Relaxed structures from a DFT study of Mo at the coincidence interface of Ir(111) with N-terminated wurtzite AlN(000-1)

They can include metastable forms and reference structures, such as a clean host or a free molecule. Learned potentials proposed many of the starting structures, and made any amorphous part.

A periodic cell (Al36Ir68MoN36), relaxed in r2SCAN with the first 30 atoms held:
141
Lattice="8.1561 4.7089 0 -8.1561 4.7089 0 0 0 23.4527" pbc="T T T"
N -0.908 1.564 20.079
N -3.626 3.134 20.088
N 1.811 3.134 20.088
N -3.626 6.273 20.079
N 1.811 6.273 20.079
N -0.908 7.843 20.088
N -6.345 4.703 20.174
N -0.908 4.703 20.174
N 4.53 4.703 20.174
Al -2.703 1.592 20.73
Al 2.735 1.592 20.73
Al 0.014 3.104 20.73
Al -2.753 4.704 20.73
Al 2.684 4.704 20.73
Al 8.121 4.704 20.73
Al 0.016 6.301 20.73
Al -2.704 7.813 20.73
Al 2.733 7.813 20.73
Ir -2.273 2.333 23.183
Ir 3.165 2.333 23.183
Ir 0.44 2.362 23.183
Ir -6.345 4.703 23.171
Ir -3.609 4.707 23.183
Ir -0.908 4.703 23.171
Ir 1.828 4.707 23.183
Ir 4.53 4.703 23.171
Ir 7.265 4.707 23.183
Ir 0.446 7.042 23.183
Ir -2.278 7.071 23.183
Ir 3.159 7.071 23.183
Ir -0.908 1.564 1.943
Ir 1.822 1.558 1.928
Ir -4.997 3.911 1.929
Ir -2.269 3.932 1.928
Ir 0.441 3.91 1.929
Ir 3.168 3.931 1.93
Ir 5.877 3.911 1.928
Ir -3.627 6.273 1.948
Ir -0.897 6.266 1.93
Ir 1.81 6.273 1.941
Ir 4.54 6.268 1.929
Ir 0.448 8.639 1.93
Ir -3.625 3.125 4.117
Ir 1.804 3.137 4.117
Ir -0.901 7.847 4.117
Ir 0.467 0.791 4.157
Ir -0.925 3.142 4.157
Ir 4.516 3.137 4.16
Ir -4.979 5.475 4.159
Ir -2.258 5.501 4.16
Ir 0.452 5.474 4.154
Ir 3.183 5.495 4.155
Ir 5.893 5.471 4.156
Ir 1.8 7.852 4.155
Ir -2.266 2.35 6.364
Ir 3.178 2.346 6.378
Ir 0.454 2.352 6.363
Ir -6.345 4.703 6.374
Ir -3.623 4.711 6.378
Ir -0.905 4.704 6.373
Ir 1.809 4.705 6.358
Ir 4.53 4.706 6.373
Ir 7.251 4.703 6.363
Ir -2.272 7.056 6.378
Ir 0.456 7.062 6.358
Ir 3.174 7.055 6.358
Ir -0.905 1.566 8.621
Ir 1.795 1.576 8.584
Ir -2.264 3.898 8.584
Ir 0.485 3.938 8.586
Ir 3.191 3.869 8.595
Ir 5.908 3.931 8.583
Ir -4.949 3.961 8.593
Ir -0.958 6.283 8.594
Ir 1.814 6.274 8.614
Ir 4.502 6.294 8.586
Ir 0.453 8.592 8.587
Mo -3.625 6.274 8.682
Ir 0.31 0.539 10.726
Ir -0.628 3.132 10.726
Ir 4.765 3.169 10.734
Ir -2.354 5.267 10.735
Ir 3.042 5.27 10.721
Ir -5.132 5.674 10.735
Ir 0.328 5.71 10.721
Ir 5.753 5.731 10.727
Ir 2.065 7.84 10.721
N 0.01 0.025 12.73
N -0.032 3.13 12.73
N 5.408 3.122 12.725
N -2.717 4.734 12.725
N 2.734 4.738 12.724
N 0.02 6.243 12.724
N 5.456 6.249 12.73
N -5.414 6.255 12.725
N 2.68 7.841 12.724
Al -3.63 3.134 13.174
Al 1.813 3.137 13.174
Al -0.906 7.841 13.174
Al -0.907 1.565 13.296
Al -6.348 4.708 13.272
Al -0.909 4.699 13.272
Al 4.535 4.705 13.272
Al -3.626 6.274 13.296
Al 1.811 6.274 13.294
N -3.628 3.133 15.113
N 1.811 3.136 15.113
N -0.906 7.842 15.113
N -0.908 1.565 15.186
N -6.344 4.706 15.167
N -0.91 4.704 15.167
N 4.531 4.702 15.167
N -3.626 6.274 15.186
N 1.811 6.274 15.184
Al 2.709 1.569 15.732
Al -5.432 3.141 15.731
Al 0.005 3.14 15.731
Al -2.72 4.695 15.731
Al 2.72 4.695 15.731
Al -0.01 6.276 15.731
Al 5.427 6.276 15.731
Al -2.712 7.848 15.731
Al 0.001 9.404 15.731
N -5.437 3.143 17.631
N 0.001 3.143 17.631
N 5.438 3.142 17.632
N -2.714 4.697 17.632
N 2.724 4.698 17.631
N -5.447 6.271 17.632
N -0.01 6.27 17.632
N 5.427 6.271 17.631
N 0.005 9.406 17.631
Al -0.908 1.564 18.19
Al -3.627 3.134 18.206
Al 1.811 3.134 18.206
Al -6.345 4.704 18.228
Al -0.908 4.703 18.228
Al 4.53 4.703 18.228
Al -3.626 6.273 18.191
Al 1.811 6.273 18.191
Al -0.907 7.843 18.206

A periodic cell (Al36Ir69MoN36), relaxed in r2SCAN with the first 30 atoms held:
142
Lattice="8.1561 4.7089 0 -8.1561 4.7089 0 0 0 23.4527" pbc="T T T"
N -0.908 1.564 20.079
N -3.626 3.134 20.088
N 1.811 3.134 20.088
N -3.626 6.273 20.079
N 1.811 6.273 20.079
N -0.908 7.843 20.088
N -6.345 4.703 20.174
N -0.908 4.703 20.174
N 4.53 4.703 20.174
Al -2.703 1.592 20.73
Al 2.735 1.592 20.73
Al 0.014 3.104 20.73
Al -2.753 4.704 20.73
Al 2.684 4.704 20.73
Al 8.121 4.704 20.73
Al 0.016 6.301 20.73
Al -2.704 7.813 20.73
Al 2.733 7.813 20.73
Ir -2.273 2.333 23.183
Ir 3.165 2.333 23.183
Ir 0.44 2.362 23.183
Ir -6.345 4.703 23.171
Ir -3.609 4.707 23.183
Ir -0.908 4.703 23.171
Ir 1.828 4.707 23.183
Ir 4.53 4.703 23.171
Ir 7.265 4.707 23.183
Ir 0.446 7.042 23.183
Ir -2.278 7.071 23.183
Ir 3.159 7.071 23.183
Ir -0.913 1.563 1.941
Ir 1.821 1.558 1.928
Ir -4.997 3.91 1.922
Ir -2.271 3.931 1.923
Ir 0.44 3.911 1.927
Ir 3.168 3.931 1.927
Ir 5.877 3.911 1.922
Ir -3.625 6.27 1.942
Ir -0.897 6.267 1.923
Ir 1.811 6.276 1.941
Ir 4.541 6.268 1.923
Ir 0.449 8.64 1.923
Ir 0.464 0.787 4.15
Ir -3.626 3.134 4.12
Ir -0.914 3.141 4.149
Ir 1.811 3.134 4.122
Ir 4.518 3.143 4.15
Ir -4.987 5.479 4.149
Ir -2.266 5.504 4.133
Ir 0.451 5.475 4.149
Ir 3.178 5.492 4.149
Ir 5.902 5.479 4.133
Ir -0.907 7.842 4.122
Ir 1.797 7.837 4.132
Ir -6.34 4.685 6.335
Ir -0.925 4.708 6.335
Ir 4.542 4.716 6.334
Ir 0.456 2.342 6.356
Ir -2.264 2.356 6.351
Ir 3.175 2.356 6.357
Ir -3.632 4.703 6.35
Ir 1.804 4.705 6.357
Ir 7.242 4.705 6.361
Ir -2.262 7.051 6.36
Ir 0.456 7.064 6.36
Ir 3.176 7.053 6.351
Ir -0.94 1.537 8.596
Ir 1.772 1.576 8.59
Ir -4.965 3.929 8.577
Ir -2.269 3.897 8.578
Ir 0.483 3.948 8.589
Ir 3.18 3.878 8.589
Ir 5.911 3.936 8.582
Ir -3.586 6.257 8.596
Ir -0.932 6.283 8.583
Ir 1.806 6.316 8.596
Ir 4.512 6.286 8.578
Ir 0.455 8.601 8.583
Mo 1.81 3.134 10.639
Ir 0.345 0.615 10.726
Ir -0.781 3.134 10.722
Ir 4.727 3.121 10.724
Ir -2.379 5.283 10.723
Ir 3.108 5.376 10.723
Ir -5.05 5.599 10.723
Ir 0.363 5.665 10.726
Ir 5.767 5.691 10.724
Ir 2.046 7.847 10.723
N 0.01 0.033 12.724
N 5.399 3.125 12.723
N -2.702 4.736 12.736
N 0.027 6.246 12.723
N 5.455 6.243 12.736
N 2.682 7.843 12.735
N -0.002 3.129 12.76
N 2.714 4.709 12.761
N -5.432 6.275 12.76
Al -3.626 3.135 13.176
Al -0.907 7.844 13.162
Al -0.907 1.562 13.3
Al -6.351 4.706 13.275
Al -0.902 4.71 13.275
Al 4.532 4.697 13.275
Al -3.623 6.275 13.3
Al 1.81 6.276 13.3
Al 1.812 3.135 13.374
N -3.626 3.134 15.117
N -0.907 7.843 15.107
N -0.907 1.567 15.193
N 1.812 3.134 15.219
N -6.345 4.706 15.174
N -0.905 4.704 15.174
N 4.529 4.702 15.174
N -3.628 6.273 15.193
N 1.813 6.273 15.193
Al -5.431 3.141 15.736
Al -2.717 4.694 15.735
Al -0.01 6.279 15.736
Al 5.427 6.276 15.735
Al -2.711 7.848 15.736
Al -0.001 9.403 15.736
Al -0.017 3.141 15.77
Al 2.732 4.715 15.769
Al -5.436 6.256 15.77
N -5.437 3.143 17.634
N 5.439 3.142 17.634
N -2.713 4.698 17.634
N -0.01 6.271 17.634
N 5.428 6.27 17.634
N 0.005 9.406 17.634
N -0.006 3.143 17.653
N 2.728 4.703 17.653
N -5.444 6.265 17.653
Al -0.91 1.561 18.199
Al -3.626 3.134 18.21
Al 1.811 3.134 18.212
Al -6.346 4.7 18.239
Al -0.91 4.707 18.239
Al 4.534 4.704 18.239
Al -3.622 6.272 18.199
Al 1.81 6.277 18.199
Al -0.907 7.843 18.21

A periodic cell (Al36Ir68MoN36), relaxed in r2SCAN with the first 30 atoms held:
141
Lattice="8.1561 4.7089 0 -8.1561 4.7089 0 0 0 23.4527" pbc="T T T"
N -0.908 1.564 20.079
N -3.626 3.134 20.088
N 1.811 3.134 20.088
N -3.626 6.273 20.079
N 1.811 6.273 20.079
N -0.908 7.843 20.088
N -6.345 4.703 20.174
N -0.908 4.703 20.174
N 4.53 4.703 20.174
Al -2.703 1.592 20.73
Al 2.735 1.592 20.73
Al 0.014 3.104 20.73
Al -2.753 4.704 20.73
Al 2.684 4.704 20.73
Al 8.121 4.704 20.73
Al 0.016 6.301 20.73
Al -2.704 7.813 20.73
Al 2.733 7.813 20.73
Ir -2.273 2.333 23.183
Ir 3.165 2.333 23.183
Ir 0.44 2.362 23.183
Ir -6.345 4.703 23.171
Ir -3.609 4.707 23.183
Ir -0.908 4.703 23.171
Ir 1.828 4.707 23.183
Ir 4.53 4.703 23.171
Ir 7.265 4.707 23.183
Ir 0.446 7.042 23.183
Ir -2.278 7.071 23.183
Ir 3.159 7.071 23.183
Ir -0.91 1.565 1.939
Ir 1.824 1.56 1.928
Ir -4.996 3.914 1.932
Ir -2.269 3.932 1.928
Ir 0.443 3.915 1.928
Ir 3.169 3.933 1.935
Ir 5.876 3.912 1.927
Ir -3.625 6.276 1.943
Ir -0.895 6.268 1.931
Ir 1.812 6.274 1.943
Ir 4.54 6.268 1.932
Ir 0.449 8.642 1.929
Ir -3.623 3.13 4.129
Ir 1.814 3.138 4.132
Ir -4.981 5.469 4.143
Ir 0.449 5.48 4.144
Ir 5.906 5.482 4.133
Ir -0.91 7.847 4.128
Ir 0.468 0.794 4.155
Ir -0.917 3.145 4.157
Ir 4.515 3.148 4.163
Ir -2.258 5.5 4.156
Ir 3.183 5.497 4.164
Ir 1.798 7.846 4.158
Ir -2.268 2.346 6.36
Ir 0.451 2.35 6.368
Ir 3.17 2.354 6.37
Ir -6.342 4.702 6.368
Ir -3.628 4.698 6.359
Ir -0.908 4.708 6.37
Ir 1.82 4.704 6.384
Ir 4.503 4.695 6.415
Ir 7.243 4.705 6.35
Ir -2.264 7.055 6.364
Ir 0.448 7.059 6.363
Ir 3.172 7.061 6.371
Ir -0.899 1.567 8.616
Ir 1.789 1.602 8.58
Ir -4.959 3.948 8.586
Ir -2.262 3.884 8.591
Ir 0.497 3.942 8.596
Ir 5.896 3.948 8.576
Ir -3.639 6.297 8.616
Ir -0.933 6.29 8.587
Ir 1.802 6.275 8.62
Ir 4.497 6.282 8.591
Ir 0.45 8.605 8.584
Mo 3.176 3.882 8.677
Ir 0.323 0.551 10.724
Ir -0.647 3.13 10.724
Ir 4.856 3.105 10.731
Ir -2.396 5.259 10.724
Ir 3.06 5.298 10.729
Ir -5.116 5.727 10.724
Ir 0.32 5.71 10.723
Ir 5.766 5.697 10.721
Ir 2.059 7.866 10.72
N 0.011 0.021 12.725
N -0.035 3.124 12.723
N -2.71 4.729 12.723
N 2.731 4.725 12.717
N -5.418 6.239 12.724
N 0.02 6.241 12.724
N 5.455 6.238 12.723
N 2.682 7.829 12.717
N 5.401 3.128 12.753
Al -3.627 3.128 13.17
Al 1.812 3.128 13.17
Al -0.907 7.837 13.179
Al -0.908 1.559 13.293
Al -6.345 4.696 13.268
Al -0.909 4.698 13.268
Al 4.527 4.696 13.276
Al -3.627 6.267 13.299
Al 1.81 6.264 13.292
N -3.627 3.13 15.108
N 1.811 3.129 15.11
N -0.906 7.839 15.115
N -0.909 1.56 15.183
N -6.345 4.699 15.164
N -0.908 4.7 15.164
N 4.526 4.702 15.171
N -3.628 6.267 15.187
N 1.811 6.268 15.182
Al 2.708 1.563 15.731
Al -5.432 3.136 15.73
Al 0.005 3.136 15.73
Al -2.719 4.69 15.731
Al 2.718 4.691 15.733
Al -0.01 6.271 15.732
Al 5.426 6.273 15.732
Al -2.714 7.846 15.729
Al 0.001 9.4 15.731
N -5.437 3.14 17.63
N 0 3.14 17.63
N 5.438 3.14 17.63
N -2.714 4.695 17.631
N 2.723 4.695 17.633
N -5.448 6.268 17.632
N -0.01 6.268 17.632
N 5.428 6.269 17.632
N 0.005 9.405 17.631
Al -0.908 1.562 18.191
Al -3.627 3.132 18.207
Al 1.81 3.132 18.207
Al -6.345 4.701 18.228
Al -0.908 4.701 18.228
Al 4.53 4.701 18.227
Al -3.626 6.271 18.19
Al 1.811 6.271 18.191
Al -0.908 7.841 18.206

A periodic cell (Al36Ir68MoN36), relaxed in r2SCAN with the first 30 atoms held:
141
Lattice="8.1561 4.7089 0 -8.1561 4.7089 0 0 0 23.4527" pbc="T T T"
N -0.908 1.564 20.079
N -3.626 3.134 20.088
N 1.811 3.134 20.088
N -3.626 6.273 20.079
N 1.811 6.273 20.079
N -0.908 7.843 20.088
N -6.345 4.703 20.174
N -0.908 4.703 20.174
N 4.53 4.703 20.174
Al -2.703 1.592 20.73
Al 2.735 1.592 20.73
Al 0.014 3.104 20.73
Al -2.753 4.704 20.73
Al 2.684 4.704 20.73
Al 8.121 4.704 20.73
Al 0.016 6.301 20.73
Al -2.704 7.813 20.73
Al 2.733 7.813 20.73
Ir -2.273 2.333 23.183
Ir 3.165 2.333 23.183
Ir 0.44 2.362 23.183
Ir -6.345 4.703 23.171
Ir -3.609 4.707 23.183
Ir -0.908 4.703 23.171
Ir 1.828 4.707 23.183
Ir 4.53 4.703 23.171
Ir 7.265 4.707 23.183
Ir 0.446 7.042 23.183
Ir -2.278 7.071 23.183
Ir 3.159 7.071 23.183
Ir -0.911 1.564 1.943
Ir 1.819 1.559 1.931
Ir -5.001 3.913 1.927
Ir -2.272 3.932 1.928
Ir 0.437 3.912 1.929
Ir 3.165 3.93 1.928
Ir 5.875 3.91 1.925
Ir -3.629 6.272 1.944
Ir -0.899 6.27 1.931
Ir 1.808 6.274 1.94
Ir 4.535 6.265 1.934
Ir 0.447 8.641 1.929
Ir -3.63 3.135 4.123
Ir 1.806 3.134 4.128
Ir -2.262 5.501 4.147
Ir 0.45 5.473 4.148
Ir -0.912 7.843 4.128
Ir 0.457 0.793 4.155
Ir -0.925 3.138 4.157
Ir 4.51 3.143 4.153
Ir -4.99 5.475 4.154
Ir 3.18 5.499 4.151
Ir 5.89 5.474 4.152
Ir 1.791 7.85 4.154
Ir -3.642 4.712 6.341
Ir 1.815 4.71 6.34
Ir 7.246 4.688 6.346
Ir -2.27 2.347 6.359
Ir 0.45 2.359 6.377
Ir 3.161 2.354 6.367
Ir -6.356 4.705 6.37
Ir -0.913 4.707 6.356
Ir 4.526 4.703 6.371
Ir -2.274 7.058 6.366
Ir 0.447 7.053 6.369
Ir 3.165 7.057 6.359
Ir -2.28 3.88 8.549
Ir -0.917 1.583 8.633
Ir 1.776 1.569 8.601
Ir -4.965 3.939 8.577
Ir 3.162 3.894 8.589
Ir 5.912 3.942 8.597
Ir -3.637 6.262 8.618
Ir -0.953 6.279 8.586
Ir 1.813 6.273 8.621
Ir 4.492 6.282 8.58
Ir 0.443 8.591 8.587
Ir 0.456 3.922 8.652
Ir 0.296 0.539 10.737
Ir 4.772 3.132 10.725
Mo -0.654 3.173 10.724
Ir -2.387 5.214 10.727
Ir 3.047 5.265 10.733
Ir -5.107 5.69 10.734
Ir 0.299 5.744 10.729
Ir 5.75 5.752 10.725
Ir 2.107 7.849 10.73
N 0.019 0.021 12.735
N -2.683 1.553 12.737
N -0.02 3.129 12.682
N 5.408 3.133 12.717
N -2.688 4.727 12.75
N 2.738 4.739 12.733
N -5.409 6.246 12.729
N 0.029 6.259 12.736
N 2.698 7.841 12.735
Al -3.619 3.137 13.191
Al 1.832 3.136 13.184
Al -0.906 7.846 13.18
Al -0.897 1.555 13.302
Al -6.336 4.701 13.272
Al -0.893 4.724 13.286
Al 4.541 4.71 13.266
Al -3.614 6.273 13.292
Al 1.821 6.28 13.298
N -3.619 3.135 15.124
N 1.821 3.135 15.114
N -0.902 7.845 15.116
N -0.895 1.57 15.185
N -6.338 4.705 15.169
N -0.893 4.701 15.171
N 4.54 4.707 15.164
N -3.617 6.274 15.184
N 1.819 6.276 15.188
Al -5.426 3.142 15.737
Al 0.018 3.141 15.74
Al -2.71 4.696 15.734
Al 2.729 4.698 15.733
Al -5.438 6.275 15.733
Al 0 6.28 15.736
Al 5.436 6.278 15.735
Al -2.707 7.851 15.734
Al 0.009 9.404 15.735
N -5.433 3.143 17.635
N 0.006 3.143 17.635
N 5.441 3.143 17.632
N -2.708 4.699 17.632
N 2.729 4.699 17.632
N -5.442 6.271 17.632
N -0.005 6.272 17.633
N 5.434 6.271 17.633
N 0.009 9.408 17.632
Al -0.903 1.565 18.194
Al -3.622 3.135 18.208
Al 1.817 3.135 18.209
Al -6.341 4.704 18.231
Al -0.903 4.705 18.232
Al 4.534 4.704 18.231
Al -3.622 6.274 18.193
Al 1.815 6.274 18.193
Al -0.904 7.844 18.208

A periodic cell (Al36Ir69MoN36), relaxed in r2SCAN with the first 30 atoms held:
142
Lattice="8.1561 4.7089 0 -8.1561 4.7089 0 0 0 23.4527" pbc="T T T"
N -0.908 1.564 20.079
N -3.626 3.134 20.088
N 1.811 3.134 20.088
N -3.626 6.273 20.079
N 1.811 6.273 20.079
N -0.908 7.843 20.088
N -6.345 4.703 20.174
N -0.908 4.703 20.174
N 4.53 4.703 20.174
Al -2.703 1.592 20.73
Al 2.735 1.592 20.73
Al 0.014 3.104 20.73
Al -2.753 4.704 20.73
Al 2.684 4.704 20.73
Al 8.121 4.704 20.73
Al 0.016 6.301 20.73
Al -2.704 7.813 20.73
Al 2.733 7.813 20.73
Ir -2.273 2.333 23.183
Ir 3.165 2.333 23.183
Ir 0.44 2.362 23.183
Ir -6.345 4.703 23.171
Ir -3.609 4.707 23.183
Ir -0.908 4.703 23.171
Ir 1.828 4.707 23.183
Ir 4.53 4.703 23.171
Ir 7.265 4.707 23.183
Ir 0.446 7.042 23.183
Ir -2.278 7.071 23.183
Ir 3.159 7.071 23.183
Ir -0.907 1.562 1.934
Ir 1.822 1.553 1.926
Ir -4.996 3.907 1.924
Ir -2.265 3.926 1.93
Ir 0.441 3.909 1.922
Ir 3.17 3.929 1.928
Ir 5.878 3.907 1.924
Ir -3.627 6.269 1.938
Ir -0.895 6.264 1.922
Ir 1.812 6.267 1.937
Ir 4.542 6.263 1.923
Ir 0.448 8.635 1.929
Ir 0.468 0.778 4.147
Ir -3.625 3.129 4.115
Ir -0.918 3.136 4.148
Ir 1.815 3.124 4.114
Ir -2.261 5.497 4.135
Ir 0.451 5.469 4.149
Ir 3.185 5.486 4.149
Ir 5.903 5.471 4.133
Ir -0.904 7.838 4.122
Ir 1.801 7.835 4.13
Ir 4.523 3.134 4.15
Ir -4.981 5.472 4.156
Ir -2.259 2.338 6.348
Ir 0.45 2.345 6.325
Ir 1.811 4.69 6.348
Ir 3.174 7.034 6.321
Ir -2.243 7.052 6.339
Ir 3.178 2.344 6.358
Ir -6.337 4.694 6.358
Ir -3.613 4.697 6.35
Ir -0.904 4.694 6.369
Ir 4.538 4.698 6.362
Ir 7.251 4.696 6.365
Ir 0.464 7.055 6.357
Ir -4.944 3.91 8.544
Ir -0.915 1.539 8.598
Ir 1.819 1.48 8.59
Ir -2.26 3.869 8.58
Ir 0.466 3.938 8.56
Ir 3.233 3.899 8.552
Ir 5.936 3.911 8.592
Ir -3.618 6.237 8.621
Ir -0.928 6.278 8.594
Ir 1.823 6.285 8.592
Ir 4.511 6.28 8.566
Ir 0.453 8.573 8.596
Ir 1.856 3.092 10.605
Ir 0.347 0.568 10.727
Ir -0.734 3.132 10.74
Ir 4.734 3.13 10.73
Ir -2.392 5.26 10.712
Ir 3.1 5.366 10.735
Mo -5.049 5.561 10.743
Ir 0.351 5.678 10.734
Ir 5.75 5.749 10.731
Ir 2.07 7.849 10.714
N -0.004 0.042 12.733
N 5.393 3.146 12.727
N -2.735 4.755 12.738
N -5.421 6.258 12.729
N 0.015 6.256 12.723
N 5.446 6.261 12.746
N -0.061 3.141 12.79
N -5.479 3.168 12.75
N 2.732 4.763 12.782
Al -3.634 3.145 13.193
Al -0.916 7.854 13.168
Al -0.926 1.57 13.315
Al 1.793 3.161 13.286
Al -6.378 4.712 13.305
Al -0.929 4.725 13.28
Al 4.533 4.72 13.29
Al -3.618 6.3 13.321
Al 1.803 6.304 13.303
N -3.633 3.146 15.129
N -0.915 7.854 15.113
N -0.918 1.572 15.205
N 1.802 3.149 15.169
N -6.355 4.722 15.187
N -0.92 4.721 15.178
N 4.526 4.714 15.185
N -3.637 6.288 15.202
N 1.802 6.292 15.197
Al -5.438 3.154 15.744
Al 5.44 3.153 15.745
Al -2.727 4.706 15.745
Al 8.144 4.704 15.746
Al -0.018 6.29 15.74
Al 5.42 6.287 15.747
Al 2.705 1.575 15.761
Al -0.017 3.153 15.752
Al 2.718 4.72 15.752
N 2.705 1.567 17.648
N 5.435 3.149 17.64
N -5.442 3.151 17.639
N -0.008 3.151 17.643
N -2.719 4.705 17.639
N 2.721 4.708 17.643
N -0.014 6.278 17.637
N 5.423 6.278 17.641
N 0 9.412 17.64
Al -0.913 1.57 18.198
Al -3.631 3.14 18.212
Al 1.806 3.142 18.212
Al -6.35 4.708 18.238
Al -0.913 4.712 18.236
Al 4.527 4.71 18.237
Al -3.629 6.279 18.199
Al 1.806 6.282 18.198
Al -0.911 7.848 18.213

A slab (Al36Ir69MoN36, net moment 1.7 μB), relaxed in r2SCAN with the first 30 atoms held:
142
Lattice="8.1561 4.7089 0 -8.1561 4.7089 0 0 0 34.36" pbc="T T F"
N -0.908 1.564 13.789
N -3.626 3.134 13.798
N 1.811 3.134 13.798
N -3.626 6.273 13.789
N 1.811 6.273 13.789
N -0.908 7.843 13.798
N -6.345 4.703 13.885
N -0.908 4.703 13.885
N 4.53 4.703 13.885
Al -2.703 1.592 14.441
Al 2.735 1.592 14.441
Al 0.014 3.104 14.441
Al -2.753 4.704 14.441
Al 2.684 4.704 14.441
Al 8.121 4.704 14.441
Al 0.016 6.301 14.441
Al -2.704 7.813 14.441
Al 2.733 7.813 14.441
Ir -2.273 2.333 16.893
Ir 3.165 2.333 16.893
Ir 0.44 2.362 16.893
Ir -6.345 4.703 16.882
Ir -3.609 4.707 16.893
Ir -0.908 4.703 16.882
Ir 1.828 4.707 16.893
Ir 4.53 4.703 16.882
Ir 7.265 4.707 16.893
Ir 0.446 7.042 16.893
Ir -2.278 7.071 16.893
Ir 3.159 7.071 16.893
Mo -1.815 3.132 5.455
N -2.64 1.703 6.291
N -0.164 3.133 6.288
N -2.639 4.562 6.288
N 2.706 4.72 6.538
N -5.448 6.257 6.538
N 0.014 6.3 6.525
N -2.7 7.841 6.538
N 2.69 7.842 6.527
N 0.011 9.389 6.528
Al 1.905 3.133 6.909
Al 4.483 4.621 6.904
Al -6.357 4.683 6.899
Al 1.8 6.293 6.903
Al -3.673 6.354 6.91
Al -0.884 7.843 6.902
Al -0.807 1.389 7.12
Al -3.828 3.133 7.119
Al -0.805 4.88 7.111
N 4.552 4.742 8.841
N -0.919 1.584 8.942
N -3.603 3.134 8.941
N 1.767 3.134 8.851
N -6.346 4.701 8.914
N -0.919 4.684 8.93
N -3.604 6.235 8.852
N 1.81 6.275 8.927
N -0.905 7.842 8.925
Al 2.716 4.714 9.375
Al -5.447 6.26 9.374
Al 0.013 6.299 9.437
Al -2.71 7.847 9.375
Al 2.681 7.846 9.437
Al 0.02 9.382 9.437
Al 0.008 3.139 9.493
Al -2.72 4.713 9.493
Al 5.428 6.26 9.494
N 5.422 3.141 11.326
N 2.731 4.694 11.327
N -5.438 6.275 11.326
N -5.438 3.142 11.361
N -0.003 3.142 11.378
N -8.151 4.706 11.361
N -2.712 4.704 11.378
N -0.009 6.262 11.362
N 5.43 6.264 11.378
Al -0.904 1.558 11.906
Al -3.634 3.134 11.912
Al 1.825 3.134 11.894
Al -6.341 4.711 11.908
Al -0.904 4.71 11.943
Al 4.522 4.691 11.921
Al -3.633 6.285 11.889
Al 1.815 6.266 11.878
Al -0.916 7.842 11.883
Ir -0.91 1.563 19.11
Ir 1.82 1.558 19.092
Ir -4.997 3.912 19.091
Ir -2.269 3.93 19.093
Ir 0.44 3.912 19.091
Ir 3.168 3.93 19.093
Ir 5.877 3.912 19.091
Ir -3.628 6.272 19.11
Ir -0.899 6.267 19.093
Ir 1.809 6.272 19.11
Ir 4.539 6.267 19.093
Ir 0.449 8.639 19.093
Ir 0.455 0.785 21.32
Ir -3.628 3.134 21.294
Ir -0.916 3.139 21.311
Ir 1.81 3.134 21.294
Ir 4.522 3.139 21.311
Ir -4.988 5.48 21.31
Ir -2.264 5.494 21.32
Ir 0.45 5.479 21.31
Ir 3.174 5.494 21.32
Ir 5.887 5.48 21.31
Ir -0.909 7.843 21.294
Ir 1.803 7.848 21.311
Ir -2.268 2.353 23.531
Ir 0.454 2.353 23.541
Ir 3.169 2.353 23.531
Ir -6.343 4.703 23.516
Ir -3.63 4.702 23.541
Ir -0.906 4.703 23.516
Ir 1.807 4.701 23.541
Ir 4.532 4.703 23.516
Ir 7.245 4.702 23.541
Ir -2.264 7.062 23.541
Ir 0.45 7.061 23.531
Ir 3.173 7.062 23.541
Ir -0.897 1.563 25.747
Ir -2.291 3.9 25.749
Ir 3.147 3.9 25.749
Ir -3.616 6.271 25.747
Ir 1.823 6.271 25.747
Ir 0.429 8.608 25.747
Ir 1.819 1.593 25.752
Ir -4.964 3.908 25.774
Ir 0.473 3.908 25.774
Ir 5.91 3.908 25.773
Ir -0.899 6.301 25.751
Ir 4.537 6.301 25.752
Ir 0.522 0.723 27.828
Ir -2.192 5.439 27.828
Ir 3.245 5.433 27.828
Ir -1.002 3.129 27.857
Ir 4.439 3.125 27.858
Ir -5.009 5.584 27.863
Ir 0.432 5.585 27.863
Ir 5.871 5.584 27.864
Ir 1.717 7.837 27.857
